First-principles data

- rock-salt ScN: DFT-r2SCAN v_L (polycrystal) 10.12 km/s, transverse acoustic velocity v_T in polycrystalline form 6.272 km/s, elastic-constant Debye temperature T_D 913.4 K [experiment: Debye temperature 721 K]
- CoSi₂ (cobalt silicide) in I4/mmm: DFT (LDA) v_L (polycrystal) 7.502 km/s, transverse acoustic velocity v_T in polycrystalline form 3.911 km/s, elastic-constant Debye temperature T_D 577.5 K [experiment: CoSi2 (Fm-3m): Debye temperature 510 K]
- rock-salt SnS: DFT-PBE v_L (polycrystal) 4.438 km/s, transverse acoustic velocity v_T in polycrystalline form 2.572 km/s, elastic-constant Debye temperature T_D 289.5 K [experiment: SnS (Pnma): longitudinal speed of sound 3715 m/s (ultrasonic pulse echo), transverse speed of sound 1701 m/s (ultrasonic pulse echo); SnS (orthorhombic, Pnma): Debye temperature 270 K (80 K)]
- LaB₆ (lanthanum boride) in Pm3̄m: MACE-MPA-0 (machine-learned potential) v_L (polycrystal) 8.568 km/s, transverse acoustic velocity v_T in polycrystalline form 4.738 km/s, elastic-constant Debye temperature T_D 719.9 K [experiment: Debye temperature 491 K (single crystal, overall value for both sublattices, single-crystal X-ray diffraction)]
- CuPtSb (copper platinum antimonide) in F4̄3m: SevenNet-l3i5 (machine-learned potential) v_L (polycrystal) 3.450 km/s, transverse acoustic velocity v_T in polycrystalline form 0.597 km/s, elastic-constant Debye temperature T_D 76.16 K
- Ag₃Sb (silver antimonide) in Pm3̄m: SevenNet-l3i5 (machine-learned potential) v_L (polycrystal) 3.209 km/s, transverse acoustic velocity v_T in polycrystalline form 1.173 km/s, elastic-constant Debye temperature T_D 146.2 K
- HfZr₃N₄ (hafnium zirconium nitride) in Pm3̄m, same cell size and shape as HfTi₃N₄: MACE-MPA-0 (machine-learned potential) v_L (polycrystal) 8.475 km/s, transverse acoustic velocity v_T in polycrystalline form 4.209 km/s, elastic-constant Debye temperature T_D 648.4 K
- TiN (titanium nitride), same cell size and shape as ZrN: PET-MAD-S 1.6 (machine-learned potential) v_L (polycrystal) 6.770 km/s, transverse acoustic velocity v_T in polycrystalline form 4.301 km/s, elastic-constant Debye temperature T_D 612.3 K [experiment: unstrained TiN (B1, Fm-3m): Debye temperature 636 K (calorimetric, computed per mole of metal atoms, not per mole of all atoms, low-temperature specific heat)]
- NiCo₃ intermetallic in Pm3̄m: MEAM (force field) v_L (polycrystal) 6.204 km/s, transverse acoustic velocity v_T in polycrystalline form 3.328 km/s, elastic-constant Debye temperature T_D 497.5 K
- In₂Ga₃P₅ (indium gallium phosphide) in C2: DFT-PBE v_L (polycrystal) 5.383 km/s, transverse acoustic velocity v_T in polycrystalline form 3.114 km/s, elastic-constant Debye temperature T_D 362.2 K
- AuCu3-type YIn3 in Pm-3m: DFT-PBEsol v_L (polycrystal) 3.726 km/s, transverse acoustic velocity v_T in polycrystalline form 2.021 km/s, elastic-constant Debye temperature T_D 234.1 K
- CaHgBi in F-43m: PET-MAD-S 1.6 (machine-learned potential) v_L (polycrystal) 2.540 km/s, transverse acoustic velocity v_T in polycrystalline form 0.562 km/s, elastic-constant Debye temperature T_D 61.09 K